Ga3P2As in P3m1, on the lattice of In3P2As / PBE0 / computed band gap: 0.52 eV
rhombohedral germanium(II) telluride, under biaxial strain of +2.4% in the (0001) plane, other dimensions fixed / PET-OMAD-S (machine-learned potential) / energy relative to the unstrained cell: 9.893 meV/atom / mean in-plane stress, positive in tension: 2.358 GPa
W₂TaMo in P4/mmm / DFT-PBEsol / formation energy: -0.08 eV/atom
MgHgS2 in P-4m2, +1% biaxial strain in the (001) plane / DFT-PBEsol / mean electron effective mass: 0.14 m_e